OH-terminated amorphous Al2O3 (7.2 OH nm⁻²), tricarbonyl(1,3-cyclohexadiene)ruthenium adsorbed, A = 1.11 nm², P = 10 Pa | transition-state theory on HSE06-D3(BJ)//r²SCAN+rVV10 (remark: not checked against measurements; one patch of a glass that a learned potential made; the slab has a lower form) | log10 of the equilibrium fractional coverage by the intact molecule, ignoring reactions (250 °C): -5.7
OH-terminated amorphous SiO2 (4.1 OH nm⁻²), MoO2Cl2 adsorbed on a full inhibitor layer of methanesulfonic acid (bound by MeSO3H + OH* → CH3SO3* + H2O; 3.4 per nm²), less one molecule per cell,, A = 1.45 nm², P = 10 Pa | transition-state theory on ωB97M-V//r²SCAN+rVV10 (remark: not checked against measurements; one patch of a glass that a learned potential made; the slab has a lower form; with estimated vibrations) | log10 of the equilibrium fractional coverage by the intact molecule, ignoring reactions (400 °C): -7.8